Simulation summary

Formula; Space group; Method; Result
orthorhombic V2Fe3Zn2; Cmmm; r2SCAN; "mean Bader basin volume (V) 10.3 Å³; mean Bader basin volume (Fe) 13.9 Å³; mean Bader basin volume (Zn) 15.1 Å³"
CuAu2ZnGa; P21/m; r2SCAN; "mean Bader basin volume (Cu) 12.1 Å³; mean Bader basin volume (Au) 19.6 Å³; mean Bader basin volume (Zn) 11.6 Å³; mean Bader basin volume (Ga) 13.3 Å³"